Within optB88-vdW//r2SCAN+rVV10, the reaction O-H* + HfCpCl3 → O-Hf(C5H5)Cl2* + HCl (HfCpCl3 = trichloro(cyclopentadienyl)hafnium) at a full inhibitor layer of aniline (bound by aniline + OH* → C6H6N* + H2O; 4.2 per nm²) on amorphous HfO<sub>2</sub> with 6.7 OH/nm² (1.19 nm² periodic slab model) (remark: not checked against measurements; one patch of a glass that a learned potential made) is found to have a reaction energy (from the separated reactants to the separated products) of 2.16 eV.